Simulation summary

Task: estimate the r²SCAN+rVV10 result for a full inhibitor layer of acetylacetone (enol) (bound by Hacac → C5H7O2* + ½ H2) on bare Pt(111) (1.67 nm² cell, 2.4 molecules per nm²) (remark: the first product reacted further).
Answer: average C-Pt bond length to the surface 2.14 Å, mean net Bader charge of the largest adsorbed fragment per molecule 0.04 e and change in surface dipole moment per simulation cell from the uninhibited surface (positive when its positive end faces outward) 1.54 e Å